Calculated properties

| Formula | Space group | Case | Functional | Remark | Result |
|---|---|---|---|---|---|
| amorphous In-Ga-Zn oxide (In:Ga:Zn = 4:1:1) | - | hydroxyl's O at interstitial H (charge +1) | r2SCAN with a full core hole | such values missed their lab check; a learned potential made the glass; some sites aren't minima in HSE06; some sites include a lasting rearrangement of the glass | shift of the centroid of the O K-edge absorption (relative to the same atom without the defect, mean over 30 sites) 1.00 eV; shift of the centroid of the O K-edge absorption (relative to the same atom without the defect, lowest of 30 sites) 0.62 eV; shift of the centroid of the O K-edge absorption (relative to the same atom without the defect, highest of 30 sites) 1.31 eV; scatter (1σ) of the shift of the centroid of the O K-edge absorption (over 30 sites) 0.20 eV; shift of the centroid of the O K-edge absorption (relative to the same atom without the defect, mean over the 4 sites where it's bonded to 2 In) 1.02 eV; shift of the centroid of the O K-edge absorption (relative to the same atom without the defect, mean over the 4 sites where it's bonded to 2 In and 1 Ga) 1.07 eV |
| gas-phase ion-pair formation e⁻ + SnEt2Cl2 → SnEt2Cl⁺ + Cl⁻ + e⁻ | - | - | CCSD(T)//ωB97X-D3(BJ) | not checked against measurements | thermochemical threshold energy at 0 K 7.33 eV |
| an O vacancy with added H near the interface of Al2O3 on Al0.25Ga0.75N(0001) | - | 0.8 Å into the amorphous Al2O3 from interface 1, the Ga face, (0001), of Al0.25Ga0.75N against Al2O3 | HISS | one site in one model; not checked against measurements | binding energy (positive if bound) relative to a free H atom (charge +1 before and after) 3.59 eV; binding energy (positive if bound) relative to a free H atom (Fermi level at the CBM of Al0.25Ga0.75N) 1.84 eV |
| non-crystalline Si₃N₄ with surface concentrations [NH₂] = 4.3 nm⁻² and [NH] = 4.3 nm⁻² | - | etch step (*N)3Si(OH) + H2O(g) → (*N)2Si(OH)2 + *NH (H2O breaking the Si-N back bond), central Si with r(Si–O) = 1.65 Å and r(Si–N) = 1.74, 1.75, 1.77 Å before reaction, scissile bond 1.77 Å, A_cell = 1.16 nm² | r2SCAN+rVV10 | one patch of a glass that a learned potential made; one site of one small amorphous model; the surface is metastable, as it has a lower form | highest occupied level of the slab (before the step, relative to vacuum) -4.68 eV; lowest unoccupied level of the slab (before the step, relative to vacuum) -0.86 eV; change in the cell's outward dipole (at the transition state, from the surface before the step) -0.09 e Å; Hirshfeld charge of the reacting N atom (at the transition state) -0.27 e |
| amorphous oxide with a metal composition of In:Ga:Zn = 2:1:3 | - | In atom (bonded to 5 O; 3.59 Å from the defect) at interstitial H (charge -1; as a hydroxyl; nearest metals Zn at 2.4 Å, Zn at 2.5 Å, Ga at 2.5 Å, In at 2.8 Å and Ga at 3.0 Å) | LAK on r2SCAN geometries | such values missed their lab check, which had only other elements; a learned potential made the glass; metals trap two of the electrons, and in HSE06 such forms are almost never as stable as charge +1; includes a lasting rearrangement of the glass | quadrupole coupling C_Q of ¹¹⁵In 253 MHz |
| α-cristobalite SiO2(101) with 4.9 single silanols per nm² | - | etch step (*NH)Si(CH3)3 + HCl(g) → *NH2 + SiCl(CH3)3(g) (HCl breaking the last Si-N back bond), 1.63 nm² cell | r2SCAN+rVV10 | the saddle covers only a later part of the step | zero-point correction to the activation barrier (from the adsorbed state) 0.01 eV; zero-point correction to the transition-state energy (relative to the separated reactants) 0.19 eV |
| hydroxylated monoclinic HfO2(-111), with 2.3 terminal OH and 2.3 bridging OH per nm², after 4.6 exchanges per nm² of OH for F | - | one impact of a neutral 25 eV Ar atom, incident along the normal, aimed at a point 0.1 Å from the highest Hf atom, on a line that passes 1.88 Å from F 0.6 Å above the top and 0.10 Å from Hf 0.4 Å below the top, slab at 0 K, at the moment of the greatest force on the projectile | r2SCAN+rVV10 on r2SCAN geometries | not checked against measurements; one trajectory, not a mean | potential energy (relative to the slab at rest and the projectile far away) 20.53 eV |
| decomposition of surface-bound N₂H₄ to surface-bound NH₂NH and H on Ru(101̄5) with 8.9 coadsorbed NH per nm² | - | slab cell with a surface area of 1.35 nm² | harmonic transition-state theory on optB88-vdW//rev-vdW-DF2 | the same calculation in rev-vdW-DF2 missed its lab check on clean surfaces' barriers | log10 of the forward rate constant in s⁻¹ (200 °C) 5.6; log10 of the forward rate constant in s⁻¹ (300 °C) 6.7; log10 of the forward rate constant in s⁻¹ (400 °C) 7.6; log10 of the backward rate constant in s⁻¹ (300 °C, per site at unit coverages) 5.9 |
| the reaction HI* → H* + I* on Rh(111) precovered with 3.0 PF3 per nm² | - | 1.01 nm² cell | optB88-vdW//rev-vdW-DF2 | the same calculation in rev-vdW-DF2 missed its lab check on clean surfaces' barriers; the saddle is mainly another motion than the bond's breaking | activation barrier from the adsorbed reactant 0.01 eV; reverse activation barrier from the separately adsorbed products 1.81 eV |
| an O vacancy with added H near the interface of amorphous HfO2 on amorphous Al2O3 | - | 1.9 Å into the amorphous HfO2 from interface 1 | HISS | one site in one model; shallow levels aren't counted; the passivant doesn't stay bonded at the defect; a nearby site is lower; a lower state of another sort isn't counted; includes a wider rearrangement of the stack | stable charge with the Fermi level at the VBM of amorphous HfO2 3 e; stable charge with the Fermi level at the CBM of amorphous HfO2 -1 e |
| cassiterite (SnO₂) | - | (Al_Sn + Sb_Sn) complex, charge +1, spin 1/2, about C1 symmetry, nucleus: Sn with 6 O at 2.06 to 2.11 Å, 3.67 Å from the atom with the most spin | PBEsol on HSE06 geometries | - | net spin on the atom (in its Voronoi cell) -0.001 electrons |
| polar Pca2₁ Hf₀.₅Zr₀.₅O₂ with cation-site fractions of 6.25% La and 6.25% Ta | - | +2% biaxially strained (001) film, disorder represented by a single Hf₁₄Zr₁₄La₂Ta₂O₆₄ SQS, concerted polarization flip along the tetragonal pathway | LDA | not checked against measurements | energy of the reversed state relative to the start, with the dopants left in place -6.7 meV per formula unit; spontaneous polarization (half the charge switched along c) 47.4 μC/cm² |
| baddeleyite (ZrO₂) | - | (Ca_Zr + V_O) complex, most stable geometry for each charge state | HSE06 | not checked against measurements | relaxation volume (charge -2, Fermi level at the valence band top) 5.9 Å³; relaxation volume (charge -2, Fermi level at the conduction band bottom) 7.0 Å³; slope of the formation energy with tensile biaxial strain in the (001) plane (charge -2, Fermi level at the valence band top) -160 meV/%; slope of the formation energy with tensile strain under uniaxial stress along [100] (charge -2, Fermi level at the valence band top) -98 meV/% |
| bare GaAs(110) surface | - | reaction AsH3(g) → AsH2* + H* (dissociative adsorption; AsH2 goes to the Ga atom and H to the P atom) at two bonded surface atoms (bare Ga and bare P), in-plane supercell area 1.35 nm² | transition-state theory on HSE06-D3(BJ)//r2SCAN+rVV10 | r2SCAN+rVV10 missed its lab check on barriers; the saddle may be that of another motion | log10 of the rate of crossing the barrier in s⁻¹ (from the gas at 1 Torr, per free site, 400 °C) 0.5; log10 of the rate of crossing the barrier in s⁻¹ (from the gas at 1 Torr, per free site, 550 °C) 0.8; log10 of the rate of crossing the barrier in s⁻¹ (from the gas at 1 Torr, per free site, 700 °C) 1.0; log10 of the rate constant of crossing the barrier in s⁻¹ (from an intermediate, 400 °C) 4.3; log10 of the rate constant of crossing the barrier in s⁻¹ (from an intermediate, 550 °C) 5.7; log10 of the rate constant of crossing the barrier in s⁻¹ (from an intermediate, 700 °C) 6.7 |
| SiH₂Br₂(ads) on the mixed Sc–Si termination of ScSi(010) (unit cell edges c < a < b) | - | - | rev-vdW-DF2 | this method missed its lab check on binding energies; an adsorbate has partly split; some starts fell apart, so it may be short-lived | harmonic free energy of adsorption at 10 Pa (200 °C) -1.97 eV; harmonic free energy of adsorption at 10 Pa (300 °C) -1.73 eV; harmonic free energy of adsorption at 10 Pa (400 °C) -1.49 eV |
| adsorbed Zr monomer at a type-B step (triangular microfacet) on Pt(111) | - | - | transition-state theory on r2SCAN+rVV10 with PBEsol's prefactor | this method missed its lab check on barriers; the adatom is metastable, as it's lower once it enters or rearranges the surface; the slab's magnetism may be an artefact; the prefactor is assumed, and may be tenfold off; only a scale, as the barrier is under 3 kT | rate per path of descending the step by exchange (25 °C) 6e+11 s⁻¹; rate per path of descending the step by exchange (100 °C) 8.2e+11 s⁻¹; rate per path of descending the step by exchange (250 °C) 1.2e+12 s⁻¹; rate per path of descending the step by exchange (400 °C) 1.4e+12 s⁻¹ |
| interstitial H near the interface of Al2O3 on In-terminated InP(001) | - | 1.5 Å into the InP from interface 2, the lower cation-terminated (001) face of InP against Al2O3, bonded to 1 P at charge +1, bonded to 2 In at charge -1 | HSE06 | one site in one model; one charge is only metastable; this method missed its lab check | transition level above valence band of amorphous Al2O3 (+1/-1) 2.96 eV; transition level below conduction band of amorphous Al2O3 (+1/-1) 2.48 eV; transition level above valence band of InP (0/-1) 1.55 eV; transition level below conduction band of InP (0/-1) -0.23 eV; transition level above valence band of amorphous Al2O3 (0/-1) 2.85 eV; transition level below conduction band of amorphous Al2O3 (0/-1) 2.59 eV |
| C on Si's site near the interface of SiO2 on Si0.75Ge0.25(001) strained to Si | - | located in Si₀.₇₅Ge₀.₂₅, interface 1 at a distance of 3.5 Å | TASK | one site in one model; shallow levels aren't counted | stable charge across the gap of Si0.75Ge0.25 0.00 e |
| non-crystalline Ga-Zn oxide of metal composition Ga:Zn = 5:1 | - | O atom (bonded to 2 Ga and 1 Zn; 4.00 Å from the defect) at interstitial H (charge -1; as H on metal; nearest metals Ga at 1.7 Å, Ga at 1.9 Å, Ga at 2.7 Å, Ga at 3.3 Å and Ga at 3.4 Å) | LAK on r2SCAN geometries | such values missed their lab check; a learned potential made the glass; usually not the lowest form at this charge | quadrupole coupling C_Q of ¹⁷O 5.77 MHz |
| Co occupying the Al sublattice at the Σ9 (221)[11̄0] symmetric tilt boundary of CsCl-structured RuAl | - | 3.75 solutes per nm² of boundary | LDA + Landauer transport | the same calculation in r2SCAN missed its lab check on pure metals' clean boundaries; what a magnetic solute adds depends strongly on the functional; may not be converged | specific resistance of one spin channel alone (spin up) 2.36 fΩ m²; specific resistance of one spin channel alone (spin down) 2.33 fΩ m² |
| a shorted capacitor of wurtzite Al0.67Sc0.33N (0001) between Ti-ended TiN(111) electrodes | - | 8 cation planes thick, ordered alloy with zigzag chains of the rarer cation, rock-salt TiN strained to fit the film, abrupt single-domain model, polarized from bottom to top, with one added H atom in the top electrode, one per 55 Å², neutral cell, planes counted from the interface that the polarization points away from | r2SCAN+rVV10 | not checked against measurements; the electrode is strained by up to 5.6% | defect-induced band shift relative to the Fermi level in cation plane 1 0.00 eV; defect-induced band shift relative to the Fermi level in cation plane 2 0.00 eV; defect-induced band shift relative to the Fermi level in cation plane 3 0.00 eV; defect-induced band shift relative to the Fermi level in cation plane 4 -0.01 eV; defect-induced band shift relative to the Fermi level in cation plane 5 -0.02 eV; defect-induced band shift relative to the Fermi level in cation plane 6 -0.02 eV |
| a Si vacancy near the interface of HfO2/SiO2 on Si0.75Ge0.25(001) strained to Si | - | 4.5 Å into the Si0.75Ge0.25 from interface 4, the lower (001) face of Si0.75Ge0.25 against SiO2, at a site bonded to 1 Ge + 3 Si, Fermi level at the VBM of Si0.75Ge0.25, against Si | HSE06 | one site in one model; includes a wider rearrangement of the stack; not converged with the cell's size; not checked against measurements | formation energy (charge +2) 3.75 eV; formation energy (charge +1) 3.39 eV; formation energy (charge -1) 3.67 eV; formation energy (charge -2) 4.40 eV |
| Nb at the Ru(0001)/TiN(111) coincidence interface with Ti-terminated TiN | - | Γ = 1/1.01 atoms/nm², 16:13 interface supercell, twisted by 13.9°, TiN lattice strained 0.3% and 0.3% | r²SCAN | this method missed its lab check; an idealized interface, with no sites tried inside the TiN; the conductor would break within itself first | Rice-Wang change in the work of separation per solute atom (negative if embrittling) (solute on the TiN fracture surface) 2.09 eV; change in the work of separation per area (solute on the TiN fracture surface) 0.33 J/m² |
| aqueous cleavage of the Si-Si bond of SiH(OSiH3)2-SiH3 (a cluster model of silicon's native oxide) by water (helped by H3PO4) | - | associative attack at 1 molar etchant, with 3 more water molecules included explicitly | ωB97M-V/SMD//B3LYP-D4 | this method missed its lab check | Gibbs energy barrier at 25 °C (largest rise from the reactants or any minimum reached first) 106.8 kJ/mol; log10 of the Eyring rate per bond in s⁻¹ (25 °C, 1 mol/L of etchant) -5.9; log10 of the second-order Eyring rate constant per bond in L mol⁻¹ s⁻¹ (25 °C, dilute limit) -5.9 |
| B migration in bulk fcc Ir | - | - | RPBE | the same calculation in r2SCAN missed its lab check | energy of the substitutional B above the most stable state of B there 0.68 eV; energy of the interstitial B above the most stable state of B there 0.00 eV |
| perovskite BaTiO₃/BaSnO₃ (110) superlattice | - | 3 and 1 cation planes in turn, stress-free, space group Pmm2, pseudocubic axes a ≤ b | LDA | the same calculation in r2SCAN+rVV10 missed its lab check; the cell is polar, so this may be a frozen ferroelectric's response | soft-mode frequency along a 83 cm-1; soft-mode frequency along b 83 cm-1; soft-mode frequency along c 145 cm-1; soft-mode share of the ionic permittivity along a 0.14; soft-mode share of the ionic permittivity along b 0.14; soft-mode share of the ionic permittivity along c 0.15 |
| reactant complex of the gas-phase reaction Ru(C2H5)Cp(CO)2 + Si(NH2)(OSiH3)3 → Ru(NH2)Cp(CO)2 + Si(OSiH3)3(CH2CH3) | - | singlet; second reactant: a molecular model of an amino group on oxide; surface modeled: silicon oxynitride | ωB97X-D3(BJ) | - | Ru-C distance (bond that the reaction breaks) 2.13 Å; Ru-C Mayer bond order (bond that the reaction breaks) 0.91; Si-N distance (bond that the reaction breaks) 1.70 Å; Si-N Mayer bond order (bond that the reaction breaks) 1.35; Ru-N distance (bond that the reaction forms) 5.46 Å; Ru-N Mayer bond order (bond that the reaction forms) 0.00 |
| 3C-SiC | - | (C_Si + V_Si) complex, 3C polytype, charge -1, spin 3/2, about Cs symmetry, nucleus: C with 3 Si at 1.83 Å, 3.62 Å from the atom with the most spin | HSE06 | - | isotropic ¹³C hyperfine coupling a 47.2 MHz; axial ¹³C hyperfine coupling b (A∥ = a + 2b) 16.2 MHz; net spin on the atom (in its Voronoi cell) 0.562 electrons; net s spin on the atom (in its PAW sphere) 0.029 electrons; net p spin on the atom (in its PAW sphere) 0.281 electrons |
| amorphous oxide with a metal composition of In:Ga:Zn = 3:2:1 | - | O atom (bonded to 2 In and 2 Zn; to 3 In and 1 Zn without the defect; 2.80 Å from the defect) at interstitial H (charge -1; as a hydroxyl; nearest metals Ga at 2.3 Å, Zn at 2.6 Å, In at 2.7 Å, Ga at 2.7 Å and Ga at 3.0 Å) | LAK on r2SCAN geometries | such values missed their lab check; a learned potential made the glass; it may ionize in a larger cell; metals trap two of the electrons, and in HSE06 such forms are almost never as stable as charge +1 | quadrupole coupling C_Q of ¹⁷O 2.59 MHz |
| amorphous Si₄₄O₆₆ (SiOₓ, x = 1.5) | - | one He atom, at one cell's bottleneck, in a ring of 10 Si and 9 O atoms, centred 2.55 Å from the nearest atom of the undisturbed glass, closest contact He to O 2.58 Å | r2SCAN+rVV10 | the glass is a bond-switching model | length of the hop over the barrier 3.5 Å; largest net move of an atom of the glass in the hop over the barrier 0.0 Å; barrier of that single hop from its shallower side (at coarser settings) 0.05 eV; barrier of that single hop from its deeper side (at coarser settings) 0.05 eV |
| wurtzite ZnO | P63mc | Na on Zn's site next to a vacancy of O, charge 0, spin 1/2, about Cs symmetry, nucleus: Na with 3 O at 2.16 to 2.18 Å, part of the defect, 3.27 Å from the atom with the most spin | HSE06 | this charge is never the stable one; the isotropic part lacks core polarization | isotropic ²³Na hyperfine coupling a 48.0 MHz; axial ²³Na hyperfine coupling b (A∥ = a + 2b) 5.32 MHz |
| the gas-phase silylation MoI4 + SiHCl3 → Mo(SiCl3)I3 + HI | - | - | ωB97X-D3(BJ) | - | reaction entropy at 298 K and 1 bar -16.0 J/(mol K); zero-point contribution to the reaction enthalpy -8.2 kJ/mol |